| Compound | Symmetry | System | Theory | Remark | E_vac − E_CBM [eV] | experiment |
|---|---|---|---|---|---|---|
| BeZn2SSe2 | Imm2 | (100) surface, 5.7 Å film | sX-LDA | - | 3.90 | - |
| Cs₂BaCd₂Te₄ | C2/m | (010) slab, t_film = 9.4 Å | HSE06 | - | 2.46 | - |
| ytterbium(II) bromide | Pbca | (010) slab, t_film = 13.5 Å | HLE17 | 4f levels left out | 4.64 | - |
| sodium peroxide | Immm | (010) slab, t_film = 4.8 Å | r2SCAN | - | 1.67 | - |
| Cd₂HgSe₂Te | Cm | (010) slab, t_film = 8.8 Å | HISS | - | 4.06 | - |
| tetragonal yttrium oxychloride | - | (100) slab, t_film = 3.9 Å | PBEsol | - | 2.16 | - |
| LiSrAs | Pnma | (010) surface, 6.7 Å film | HSE06 | - | 1.96 | - |
| sodium tetrathiotantalate | I4̄2m | (100) slab, t_film = 12.3 Å | PBEsol | - | 3.26 | - |
| barium pyrovanadate | C2/m | (110) slab, t_film = 6.2 Å | r2SCAN | - | 1.99 | - |
| copper(I) oxide | P4₃2₁2 | (101) slab, t_film = 10.5 Å | BEEF-vdW | doubtful: the cells may differ in a second way, such as a distortion that only some of them made, so their differences needn't come from the stated change | 4.96 | Cu2O (cuprite, Pn-3m): electron affinity = 3.1 eV (300 K, approximate) |
| MgCdS2 | Pmc21 | (010) surface, 14.1 Å film | HISS | - | 3.60 | - |
| BaCaSn | Pnma | (001) surface, 4.8 Å film | r2SCAN | - | 1.59 | - |
| BaZrF6 | Cmme | (110) surface, 6.3 Å film | HSE06 | - | 1.12 | - |
| PbS2 | - | (010) film, about 10 Å thick, with Ge for the outermost Pb | rMS-RPBEl | - | 4.35 | - |
| lithium metazirconate | Cmmm | (100) slab, t_film = 6.3 Å | r2SCAN | - | 2.43 | - |
| alpha-tungsten(VI) oxide | P4/ncc | (101) slab, t_film = 6.6 Å | LDA | - | 6.56 | WO3 (P21/c): electron affinity = 6.4 eV |
| Ba₂TiMnSe₆ | - | thin film exposing the (101̄0) face, t ≈ 12 Å, outermost Se atoms replaced with S | HSE06 | doubtful | 4.03 | - |
| TiVO₄ | Imm2 | (010) slab, t_film = 9.4 Å | HSEsol | - | 4.34 | - |
| AuCoF₆ | P1̄ | 2D form, 1L nanosheet | r2SCAN+rVV10 | - | 7.28 | - |
| LiGaPb2O6 | P-31m | (10-10) surface, 9.3 Å film | PBEsol | - | 5.80 | - |
| RbTlS | P3m1 | (11-20) surface, 10.7 Å film | BLYP+D3 | - | 1.59 | - |
| sodium antimony disulfide | - | thin film exposing the (001) face, roughly 11 angstroms thick | r2SCAN | - | 4.12 | - |
| PtSSe | P3̄m1 | 2D form, thickness of 4 layers | rev-vdW-DF2 | - | 4.47 | - |
| SrOsO3 | C2/m | (001) surface, 16.4 Å film | r2SCAN | - | 4.14 | - |
| Rb₂NbO₃F | - | thin film exposing the (100) face, t ≈ 10 Å, outermost Rb atoms replaced with K | HSE06 | - | 2.93 | - |
| Tl₅Br₄I | I4/mmm | (110) slab, t_film = 6.6 Å | PBEsol | - | 2.63 | - |
| Sn2PtS4Se2 | - | neutral Se vacancy (next to 1 Pt and 2 Sn) in a sheet, 27-atom cell | SCAN+rVV10 | doubtful | 4.90 | - |
| NaLiZnSe₂ | C2/m | (110) slab, t_film = 3.8 Å | HISS | - | 2.23 | - |
| MgSnSi2O6 | R3 | sheet, 3 layers | HSEsol | doubtful | 0.61 | - |
| CsLiTeCl₆ | P312 | (112̄0) slab, t_film = 9.9 Å | PBEsol | - | 4.99 | - |
| CdTe | Pnma | (001) surface, 15.3 Å film | r2SCAN | - | 4.08 | CdTe (zinc blende, F-43m): electron affinity = 4.28 eV (300 K) |
| MgCd₂Hg₂Te₅ | Imm2 | (100) slab, t_film = 9.2 Å | HSE06 | - | 3.85 | - |